Simulation summary

DFT (PBEsol) gives a N substitutional on O (NO) (4-fold site) in Na4SeSO8 (F222, no. 22) (1 in 16) an energy of substitution of 4.9 eV.